Computed values

Crystal; Symmetry; Functional; Remark; Result
CaLaAsSe; R3m; r²SCAN+rVV10 shifted to the HSE06 gap; -; "refractive index at long wavelengths 2.84; electronic permittivity 8.04; refractive index at 589 nm 3.48; birefringence at long wavelengths 0.088; birefringence at 589 nm 0.035; onset of direct absorption at 1 per μm 1.79 eV"
Y3InSe2; Immm; r²SCAN+rVV10; -; "unscreened plasma energy of free electrons 2.88 eV; least unscreened plasma energy over polarisations 2.58 eV; lowest plasmon 13.79 eV; sunlight absorbed by an opaque piece 54 %; daylight through a 10 nm film 38 %; width of hyperbolic range 0.00 eV"
Sc3Hf3MnSb2; P-62m; r2SCAN meta-GGA; -; "field gradient Vzz (Sc) -3.20 ×10²¹ V/m²; field gradient's asymmetry (Sc) 0.54; quadrupole coupling size (Sc) 17.0 MHz; highest NQR line (Sc) 3.54 MHz; field gradient Vzz (Hf) -5.94 ×10²¹ V/m²; field gradient's asymmetry (Hf) 0.59"
Bi7Sb3; R3m; r²SCAN+rVV10; -; states at Fermi level with spin-orbit coupling 0.07 per eV per atom
Zr6AlO; R-3; r2SCAN meta-GGA; -; "absorption of a small sphere in water (400 to 700 nm) 14 μm²/μm³; absorption of a small sphere in water (700 to 1350 nm) 4.5 μm²/μm³"
KAgBeBr4; P21/m; r²SCAN+SOC; -; r2SCAN gap with the coupling 3.66 eV
CaAcZnGa; F-43m; r2SCAN meta-GGA; -; "reflectance (450 nm) 71 %; reflectance (550 nm) 65 %; reflectance (633 nm) 61 %; reflectance (650 nm) 60 %"
rhombohedral C3H9In; -; r²SCAN+rVV10; -; "mean Bader charge (In) 1.28 e; mean Bader charge (C) -0.44 e; mean Bader charge (H) 0.01 e"
Ba(AsF6)2; P-1; r²SCAN+rVV10; -; volume 13.0 Å³ per atom
C14H14CoN2O8; P-1; r²SCAN+rVV10; -; "electron mass (at 24° from the normal to the bc plane) 1.5 m_e; electron mass (at 19° from c) 1.8 m_e; electron mass (at 3° from the normal to the ac plane) 43 m_e"
YPd2; Cmcm; r2SCAN meta-GGA; -; "electrons per atom (filled shells, Y 4d) 1.9; band centre from the Fermi level (filled shells, Y 4d) -2.67 eV; electrons per atom (filled shells, Pd 4d) 9.3; band centre from the Fermi level (filled shells, Pd 4d) -2.94 eV"
Ba2Cu4BiSb3; P-4m2; r2SCAN meta-GGA; -; "reflectance (450 nm) 49 %; reflectance (550 nm) 42 %; reflectance (633 nm) 36 %; reflectance (650 nm) 35 %"
CuV6O15; P1; r²SCAN+U shifted to the HSE06 gap; -; "refractive index at long wavelengths 2.73; electronic permittivity 7.44; refractive index at 589 nm 2.73; birefringence at long wavelengths 0.311; birefringence at 589 nm 1.048; onset of direct absorption at 1 per μm 0.88 eV"
ordered LaSn0.5Si0.5; P21/m; r2SCAN meta-GGA; -; "electrons per atom (filled shells, Sn 5p) 2.7; band centre from the Fermi level (filled shells, Sn 5p) -2.36 eV; electrons per atom (filled shells, Si 3p) 2.8; band centre from the Fermi level (filled shells, Si 3p) -2.35 eV"
LaAsP4; P21/m; r2SCAN meta-GGA; -; "field gradient Vzz (La) 8.80 ×10²¹ V/m²; field gradient's asymmetry (La) 0.30; quadrupole coupling size (La) 43.9 MHz; highest NQR line (La) 9.31 MHz; field gradient Vzz (As) -29.4 ×10²¹ V/m²; field gradient's asymmetry (As) 0.36"
Au2SiS3; Cmc21; r²SCAN+rVV10; -; "gap slope with pressure -207 meV/GPa; calculated gap slope with log volume 4.59 eV; calculated least direct gap slope with log volume 3.13 eV; hydrostatic bulk modulus 22.2 GPa"
TiAuGa; P63/mmc; r2SCAN meta-GGA; -; "reflectance (450 nm) 49 %; reflectance (550 nm) 51 %; reflectance (633 nm) 52 %; reflectance (650 nm) 52 %"
Ca2PdAl3; R-3m; r2SCAN meta-GGA; -; "interband ε2 (0.5 eV) 58; interband ε2 (0.75 eV) 39; interband ε2 (1 eV) 38; interband ε2 (1.25 eV) 29; interband ε2 (1.5 eV) 21; interband ε2 (2 eV) 14"
MgAl2Te2Se2; P1; r²SCAN+rVV10 shifted to the HSE06 gap; -; "refractive index at long wavelengths 2.42; electronic permittivity 5.84; refractive index at 589 nm 2.56; birefringence at long wavelengths 0.039; birefringence at 589 nm 0.058; Abbe number 13"
Sc5SnTe5; C2/m; r²SCAN+rVV10; -; bulk modulus 57 GPa
Mg2Pt3Al; Cmmm; r2SCAN meta-GGA; -; "elastic constant (C11) 246 GPa; elastic constant (C12) 116 GPa; elastic constant (C13) 116 GPa; elastic constant (C22) 245 GPa; elastic constant (C23) 114 GPa; elastic constant (C33) 216 GPa"
L21 SmAu2In; -; r2SCAN meta-GGA; metallic, and in good metals electrons carry most of the heat; "bulk over shear modulus 4.51; longitudinal sound speed 3.16 km/s; transverse sound speed 1.31 km/s; mean sound speed 1.48 km/s; Debye temperature 158 K; minimum lattice thermal conductivity 0.41 W/(m K)"
CdCr4Se8; F-43m; r2SCAN meta-GGA; -; net magnetic moment 0.77 μB per atom
InSn4Te5; Immm; r²SCAN+rVV10; -; resistivity times mean free path along worst axis 44.9 ×10⁻¹⁶ Ω m²
Hf6In2Al; P-62m; r2SCAN meta-GGA; -; "electrons per atom (filled shells, Al 3p) 2.4; band centre from the Fermi level (filled shells, Al 3p) -2.39 eV"
Ce3RuSn6; Cmcm; r2SCAN meta-GGA; -; formation energy -0.64 eV per atom
Y2Fe3Co; R-3m; r2SCAN meta-GGA; -; "resistivity times mean free path along worst axis 28.4 ×10⁻¹⁶ Ω m²; spin polarisation of current 51 %"
Sc5ZrRh6; Cmmm; r2SCAN meta-GGA; -; "reflectance (450 nm) 31 %; reflectance (550 nm) 39 %; reflectance (633 nm) 54 %; reflectance (650 nm) 55 %"
VIrB3; Cmcm; r2SCAN meta-GGA; -; "interband ε2 (0.5 eV) 36; interband ε2 (0.75 eV) 43; interband ε2 (1 eV) 40; interband ε2 (1.25 eV) 36; interband ε2 (1.5 eV) 29; interband ε2 (2 eV) 23"
Zr2SnSb2; P4/mbm; r2SCAN meta-GGA; -; "reflectance (450 nm) 50 %; reflectance (550 nm) 47 %; reflectance (633 nm) 51 %; reflectance (650 nm) 51 %"
NdCu9Al2; I41/amd; r2SCAN meta-GGA; -; "electrons per atom (filled shells, Nd 5d) 2.4; band centre from the Fermi level (filled shells, Nd 5d) -2.48 eV; electrons per atom (filled shells, Cu 3d) 9.7; band centre from the Fermi level (filled shells, Cu 3d) -3.28 eV; electrons per atom (filled shells, Al 3p) 2.8; band centre from the Fermi level (filled shells, Al 3p) -3.61 eV"
Ti4Pt2O; Fd-3m; r2SCAN meta-GGA; -; "sizes of spin moments (with spin-orbit coupling, Ti) 0.15 μB; net spin moment (with spin-orbit coupling) 0.89 μB per formula unit"